1. clean distorted cubic-phase TaN(100), reaction Hf(OiPr)4 → C12H27HfO4* + H* (by C-H scission, on the surface's metal atoms; Hf(OiPr)4 = tetraisopropoxohafnium), A = 1.54 nm² per cell: RPBE//r2SCAN+rVV10 (remark: not checked against measurements; a structure isn't fully relaxed; its electronic state is in doubt; the ideal slab's distortion is peculiar to this cell) E(adsorbed products) − E(separated reactants) -0.92 eV
2. β-Si3N4(0001) with 6.0 OH and 6.0 NH per nm², carrying the product of O-H* + MoCp2H2 → O-MoH(C5H5)2* + H2, reaction MoH(C5H5)2* + H2 → MoH2(C5H5)* + CpH, A = 1.50 nm² per cell: ωB97M-V//r2SCAN+rVV10 (remark: not checked against measurements; the gaseous product is hardly bound there; the slab has a lower form) E(adsorbed products) − E(separated reactants) 2.59 eV
3. bare Cu(111), reaction HfCp(OMe)3 → Hf(C5H5)(OMe)2* + OMe* (HfCp(OMe)3 = (cyclopentadienyl)trimethoxohafnium) at a full inhibitor layer of acetic acid (bound by AcOH → C2H3O2* + ½ H2; 6.7 per nm²), 1.48 nm² cell: rev-vdW-DF2//r2SCAN+rVV10 (remark: not checked against measurements; the inhibitors move aside, over an unknown barrier) E(adsorbed products) − E(separated reactants) 0.33 eV
4. methylated amorphous SiO2 (a model of SiOCH), with 2.8 Si-CH3 and 1.4 OH per nm², carrying the product of O-H* + MoCp2H2 → O-MoH2(C5H5)* + CpH, reaction MoH2(C5H5)* + H2 → MoH3* + CpH, A = 1.45 nm² per cell: rev-vdW-DF2//r2SCAN+rVV10 (remark: not checked against measurements; one patch of a glass that a learned potential made; the slab may have a lower form) ΔE$_{rxn}$ (separated reactants → separated products) 3.21 eV
5. bare ruthenium(0001), reaction HfCp2Me2 → C12H15Hf* + H* (by C-H scission; HfCp2Me2 = bis(cyclopentadienyl)dimethylhafnium) at a full inhibitor layer of (dimethylamino)trimethylsilane (bound by SiMe3(NMe2) → SiC5H14N* + ½ H2; 1.9 per nm²), less one molecule per cell,, A = 1.57 nm² per cell: rev-vdW-DF2//r2SCAN+rVV10 (remark: not checked against measurements; no path to this product was searched; the inhibitors move aside, over an unknown barrier) E(adsorbed products) − E(separated reactants) -2.03 eV
6. GaN(0001), with OH on three in four of the top Ga atoms and H2O on the rest, reaction O-H* + MoO2Cl2 → O-MoO2Cl* + HCl, 1.05 nm² cell: optB88-vdW//r2SCAN+rVV10 (remark: not checked against measurements; other bonds change too; the polar slab has an unscreened field; the slab has a lower form) E(adsorbed products) − E(separated reactants) -0.54 eV, ΔE$_{rxn}$ (separated reactants → separated products) -0.14 eV, by-product desorption energy 0.39 eV
7. O-terminated TiN(111) with 1 ML O on the sites of the next N layer and H on 1/3 of the O atoms, reaction O-H* + Hf(MeCp)2Me2 → O-Hf(MeCp)2Me* + CH4 (Hf(MeCp)2Me2 = dimethylbis(methylcyclopentadienyl)hafnium), A = 1.62 nm² per cell: r2SCAN+rVV10 (remark: not checked against measurements) ΔE$_{rxn}$ (separated reactants → separated products) -1.90 eV
8. Si(100)-(2×1), with one NH2 and one H on each dimer, and every NH2 on the same side of the row, reaction [C4H9S]* + HfCl4 → Cl* + [C4H9S]HfCl3 at a full inhibitor layer of butanethiol (bound by BuSH + NH2* → C4H9S* + NH3; 3.4 per nm²), 1.18 nm² cell: optB88-vdW//r2SCAN+rVV10 (remark: not checked against measurements) E(adsorbed products) − E(separated reactants) -0.24 eV
9. disordered RuO2 layer on Ru(0001), with 3.8 OH per nm² (a model of ruthenium's native oxide), carrying the product of O-H* + Ru(tmm)(CO)3 → O-Ru(CO)3(tmm·H)*, reaction Ru(CO)3(tmm·H)* + H2 → RuH(CO)3* + tmm·H2, A = 1.57 nm² per cell: RPBE//r2SCAN+rVV10 (remark: not checked against measurements; its electronic state is in doubt; one patch of a glass that a learned potential made) E(adsorbed products) − E(separated reactants) -0.53 eV, ΔE$_{rxn}$ (separated reactants → separated products) -0.31 eV, reaction energy from the separated reactants to the separated products, with the surface annealed -0.74 eV, by-product desorption energy 0.21 eV
10. amorphous MoO3 with 4.1 OH per nm² (a model of molybdenum's native oxide), reaction [C5H5N]* + Ru(tmm)(CO)3 → [C5H5N]Ru(tmm)(CO)2* + CO (Ru(tmm)(CO)3 = tricarbonyl(trimethylenemethane)ruthenium) at a full inhibitor layer of pyridine (bound by pyridine → C5H4N* + H*; 2.0 per nm²), 1.46 nm² cell: rev-vdW-DF2//r2SCAN+rVV10 (remark: not checked against measurements; one patch of a glass that a learned potential made) ΔE$_{rxn}$ (separated reactants → separated products) 1.44 eV
11. amorphous HfO2 with 6.7 OH per nm², reaction Hf(NMe2)4 → HfC8H24N4(H)* (in which the surface's O-H bond parts, with what it took from the surface in brackets; Hf(NMe2)4 = tetrakis(dimethylamido)hafnium) at a full inhibitor layer of pinacolborane (bound by HBpin + H* → BC6H12O2* + H2; 3.3 per nm²), 1.19 nm² cell: optB88-vdW//r2SCAN+rVV10 (remark: not checked against measurements; one patch of a glass that a learned potential made) E(adsorbed products) − E(separated reactants) 1.04 eV
12. (110)-oriented Mo with a (2×1) superstructure of O in threefold hollows (one O per two surface Mo atoms), reaction [C4H9S]* + MoO2Cl2 → Cl* + [C4H9S]MoO2Cl at a full inhibitor layer of butanethiol (bound by BuSH → C4H9S* + ½ H2; 5.0 per nm²), A = 1.82 nm² per cell: optB88-vdW//r2SCAN+rVV10 (remark: not checked against measurements) E(adsorbed products) − E(separated reactants) 0.73 eV
13. bare cobalt(0001), reaction Hf(NEtMe)4 → Hf(NEtMe)3* + NEtMe* (Hf(NEtMe)4 = tetrakis(ethylmethylamido)hafnium), A = 1.47 nm² per cell: RPBE//r2SCAN+rVV10 (remark: not checked against measurements) reaction energy before product desorption, relative to the separated reactants, with the surface annealed 0.56 eV
14. hydroxylated hexagonal La2O3(0001), with 10.0 OH per nm², reaction MoF6 → MoF5* + F*, 1.20 nm² cell: optB88-vdW//r2SCAN+rVV10 (remark: not checked against measurements; other bonds change too; the slab has a lower form; the surface has many forms, and lower ones may exist) E(adsorbed products) − E(separated reactants) -3.18 eV
15. clean (001) surface of C54-TiSi$_{2}$, reaction Ru(EtCp)(dmpd) → Ru(EtCp)* + dmpd* (Ru(EtCp)(dmpd) = (2,4-dimethylpentadienyl)(ethylcyclopentadienyl)ruthenium), A = 1.57 nm² per cell: r2SCAN+rVV10 (remark: not checked against measurements; the slab has a lower form) E(adsorbed products) − E(separated reactants) -3.35 eV
16. a-WO$_{3}$ surface (4.1 OH nm⁻²) representing the native oxide of tungsten, reaction [C2H3O2]* + MoCl5 → Cl* + [C2H3O2]MoCl4 at a full inhibitor layer of acetic acid (bound by AcOH + OH* → C2H3O2* + H2O; 3.4 per nm²), less one molecule per cell,, A = 1.46 nm² per cell: rev-vdW-DF2//r2SCAN+rVV10 (remark: not checked against measurements; one patch of a glass that a learned potential made) E(adsorbed products) − E(separated reactants) -0.65 eV, ΔE$_{rxn}$ (separated reactants → separated products) -0.09 eV
17. clean CoSi$_{2}$(111) terminated by a Si-Co-Si trilayer, reaction MoF6 → MoF5* + F*, A = 1.10 nm² per cell: rev-vdW-DF2//r2SCAN+rVV10 (remark: not checked against measurements; a structure isn't fully relaxed; other bonds change too) E(adsorbed products) − E(separated reactants) -2.37 eV
18. (2×1)-reconstructed Si$_{0.5}$Ge$_{0.5}$(100) with each dimer atom capped by one H, reaction Si-H* + PH2(tBu) → Si-PH(tBu)* + H2 (PH2(tBu) = (tert-butyl)phosphine), A = 1.22 nm² per cell: optB88-vdW//r2SCAN+rVV10 (remark: not checked against measurements; one random arrangement of the alloy; the gaseous product is hardly bound there) E(adsorbed products) − E(separated reactants) -0.16 eV
19. bare NiAl(110), reaction C4H9S* → C4H9* + S* at a full inhibitor layer of butanethiol (bound by BuSH → C4H9S* + ½ H2; 6.5 per nm²), 0.92 nm² cell: r2SCAN+rVV10 (remark: this method missed its lab check on layers' densities and losses; the products may lie far above their lowest places) energy change of reaction, with the products still adsorbed 0.70 eV
20. SiC (4H polytype, (0001) surface, one H bound to each top Si), reaction Si-H* + Ru(tmm)(CO)3 → Si-Ru(CO)3(tmm·H)* (Ru(tmm)(CO)3 = tricarbonyl(trimethylenemethane)ruthenium), A = 0.98 nm² per cell: optB88-vdW//r2SCAN+rVV10 (remark: not checked against measurements; on the hexagonally stacked one of this polytype's two terraces) E(adsorbed products) − E(separated reactants) -0.11 eV
21. hydroxylated (0001) face of hexagonal wurtzite ZnO with OH in bridging positions at 5.6 groups per nm², reaction Hf(NMe2)4 → Hf(NMe2)3* + NMe2* (Hf(NMe2)4 = tetrakis(dimethylamido)hafnium) at a full inhibitor layer of (dimethylamino)trimethylsilane (bound by SiMe3(NMe2) + H* → SiC3H9* + C2H7N; 2.8 per nm²), A = 1.44 nm² per cell: HSE06-D3(BJ)//r2SCAN+rVV10 (remark: not checked against measurements; in the adsorbed product the ligand only bridges to the surface; the polar slab has an unscreened field) E(adsorbed products) − E(separated reactants) 0.79 eV
22. bare tungsten(110), reaction C4H4N* + H2 → pyrrole + H* at a full inhibitor layer of pyrrole (bound by pyrrole → C4H4N* + ½ H2; 4.7 per nm²), A = 1.48 nm² per cell: optB88-vdW//r2SCAN+rVV10 (remark: r2SCAN+rVV10 missed its lab check on layers' densities and losses) E(adsorbed products) − E(separated reactants) -0.97 eV, ΔE$_{rxn}$ (separated reactants → separated products) 0.12 eV, by-product desorption energy 1.09 eV